HSE06 predicts that delafossite copper gallium oxide (remark: or more) has a smallest HSE06 direct gap between the first and second conduction bands near the band edge of 3 eV.